Simulation summary

tetragonal MgHg$_2$Te$_3$ (I$\bar{4}$m2, #119) was studied in PBE+D3 (remark: doubtful: the gap is so narrow that the bands may be inverted), where its hole effective mass m$_h$* harmonically averaged over directions equals 0.073 m_0.
Within r²SCAN, L10 TiGa is found to have a DOS near E$_F$ (about ±0.2 eV) of 0.612 states/eV per atom, an average Fermi velocity of 4.721 10⁵ m/s, an orientationally averaged unscreened plasma frequency of 5.037 eV, a ħω_p,ab of 5.312 eV, a Drude plasma frequency for light polarized along c of 4.438 eV and a ρ × λ (directional average) of 9.908 10⁻¹⁶ Ω m².
rhombohedral MgB$_2$SnO$_6$ (R$\bar{3}$, #148) was studied in GGA-PBEsol, where its arithmetic mean of the Voigt and Reuss shear moduli equals 84.35 GPa, its E$_{Hill}$ equals 212.4 GPa, its c$_{11}$ equals 331.0 GPa, its c$_{12}$ equals 104.2 GPa and its c$_{13}$ equals 79.88 GPa.
Within GGA-PBEsol, tetragonal ordered Ga$_{0.25}$Al$_{0.75}$N (P$\bar{4}$m2, #115) (ε_[001] = +2%, uniaxial) is found to have an arithmetic mean of the Voigt and Reuss shear moduli of 114.8 GPa, an E$_{Hill}$ of 287.4 GPa, a c$_{11}$ of 392.7 GPa, a c$_{12}$ of 38.88 GPa and a c$_{13}$ of 145.1 GPa.